Simulation summary

DFT-r2SCAN gives TaV5Rh2 (P-4m2) (-2% biaxial strain in the (001) plane) a total energy per atom referenced to zero strain of 18.62 meV/atom and a mean in-plane stress (negative in compression) of -10.66 GPa.

DFT-r2SCAN predicts that Pb4Ga4GeS12 (P-421c) (+3.6% biaxial strain in the (001) plane, other dimensions held) has a total energy per atom referenced to zero strain of 13.24 meV/atom and a mean in-plane stress (negative in compression) of 2.177 GPa.